Simulation summary

YScSb in P4/nmm was studied in BEEF-vdW, where its average DOS within approximately ±0.4 eV of the Fermi level equals 0.876 states/eV per atom.
Within PET-OMat-S (machine-learned potential), CdHgMn2Te4 in P3m1 (remark: not the ground state) is found to have an enthalpy of formation of -0.20 eV/atom.
Ba4PBr5 in Immm was studied in PBEsol, where its effective mass of electrons equals 0.49 m0.
Within PBEsol, LiHfRhPb in F-43m is found to have a lowest q = 0 optical phonon frequency ν$_{opt}$ (minus sign if imaginary) of 130.7 cm-1, an average electronic part of the relative permittivity of 19.18, a direction-averaged n(0) of 4.380 and a Δn (n$_{e}$ − n$_{o}$) of 0.000.
Within r2SCAN, LaCoCd$_{5}$ in P4/mmm (keeping the LaCoIn$_{5}$ lattice) (remark: without LO-TO splitting) is found to have a highest-frequency Γ mode without LO–TO splitting of 187 cm-1.
ZrGe in P6$_{3}$/mmc was studied in rSCAN, where its enthalpy of formation equals -0.85 eV/atom.
Within WC, Ba$_{2}$SrHf$_{2}$O$_{7}$ in I4/mmm is found to have an effective mass of electrons of 0.48 m0.
CoGe$_{2}$ in Cmce (+3% biaxial strain parallel to (100), zero out-of-plane strain) was studied in r2SCAN, where its average distance from each atom to its closest neighbor equals 2.496 Å, its shortest Co–neighbor distance in the first coordination shell equals 2.487 Å and its d$_{max}$ from Co to its first coordination shell equals 2.526 Å.